DFT results

| compound | space group | system | theory | remark | result |
|---|---|---|---|---|---|
| interstitial O₂ molecule in a-InGaO with In:Ga = 1:2 | - | at a site beside a void where it rests at charge 0 as a triplet O2 molecule, with O bonded to In at 2.48 Å, and O bonded to no metal | DD-PBE0 | a learned potential made the glass; not checked against measurements, and a related check on crystals missed; one site in one model | effective U parameter (correlation energy) 0.09 eV |
| amorphous InGaZnO4 of low density (4.75 g/cm³) | - | O atom (bonded to 2 Ga and 1 Zn at 1.83 to 1.91 Å), defect-free, quenched sample 7 | r²SCAN with semicore states | such values missed their lab check; a learned potential made the glass | oxygen-17 quadrupolar coupling C_Q 4.80 MHz |
| Y,Sc-codoped m-HfO₂ (P21/c), 6.25% Y and 6.25% Sc per cation site, compensating V_O on 3.12% of O sites | - | stress-free, one quasi-random Hf28Y2Sc2O62 cell | r²SCAN+rVV10 | not checked against measurements | ε∞ (mean) 4.46 |
| tetragonal HfSiO₄ | I4₁/amd | O vacancy, in its lowest form at each charge | r²SCAN | the spin is unsure; not checked against measurements | V_rel (q = -2, EF = VBM) 1.1 Å³; ΔV_rel (q = -2, EF = EC) -6.8 Å³; strain derivative of the defect formation energy, dE_f/dε, for biaxial tension in the (001) plane, q = -2, EF at the VBM 48 meV/%; rate of change of the formation energy with uniaxial-stress tensile strain along [100], q = -2, Fermi energy at the valence band edge, lowest value over orientations 6 meV/%; upper limit over orientations of the formation energy vs. tensile strain slope, uniaxial stress along [100], charge -2, Fermi energy at the valence band edge 39 meV/% |
| Cl-terminated Si(100)-(2×1), one Cl per surface dimer atom | - | reaction Cl* + SiH3Cl → H* + SiH2Cl2, 1.18 nm² cell | optB88-vdW//r²SCAN+rVV10 | r2SCAN+rVV10 missed its lab check on barriers | reaction barrier from the adsorbed state 1.45 eV; apparent barrier (transition state vs. separated reactants) 1.18 eV |
| IrAl | Pm-3m | free-standing 0.8 nm diameter [110] nanowire, 16 atoms per repeat, as Al8Ir8 | PBEsol + non-self-consistent spin-orbit coupling on rescaled r²SCAN geometries | - | Fermi-level DOS per atom 0.337 states/(eV atom) |
| Cu in place of one Pt atom 1.0 Å below the Si-terminated PtSi(011) surface | - | axes b < a < c | rev-vdW-DF2 | - | Δz of Cu from the topmost clean-surface atoms (positive outward) -0.90 angstrom; Cu offset from the lattice site 0.13 angstrom; closest copper–silicon contact distance 2.41 angstrom; closest copper–platinum contact distance 2.73 angstrom; Bader charge of the copper atom 0.00 e; largest atomic displacement in the host lattice 0.12 angstrom |
| gas-phase ion-pair formation e⁻ + ZrCpMe2 → ZrCpMe⁺ + CH3⁻ + e⁻ | - | - | B2GP-PLYP-D3(BJ)//ωB97X-D3(BJ) | not checked against measurements | thermochemical threshold at 0 K 8.77 eV |